{"formula": "Y2AsSb", "sg": "P63/mmc", "case": "(11-20) facet, 8.3 Å film", "xc": "DFT-HSE06", "EA [eV]": 3.78}
{"formula": "ZrSe2I2", "sg": "C2/m", "case": "sheet, 1 layer", "xc": "r²SCAN+D3(BJ)", "EA [eV]": 4.42}
{"formula": "Cu2CdGeSSe3", "sg": "Cm", "case": "(010) facet, 12.0 Å film", "xc": "DFT-HSE06", "EA [eV]": 4.38}
{"formula": "IrBiS", "sg": "Pca21", "case": "(100) facet, 6.1 Å film", "xc": "DFT-HSE06", "EA [eV]": 4.10}